Crystal	Space group	Functional	Volume [Å^3/atom]
HgCd<sub>7</sub>S<sub>6</sub>Se<sub>2</sub>	P3m1	DFT (r2SCAN)	26.4
Hf5Ni3	P4/mmm	DFT (PBEsol)	16.9